{"compound": "ordered Sc0.5In0.5N", "space_group": "P3m1", "method": "DFT-PBE", "mean atomic volume [Å³/atom]": 15.3}
{"compound": "TlMgBi", "space_group": "P4/nmm", "method": "DFT-r2SCAN", "ΔE_f [eV per atom]": -0.21}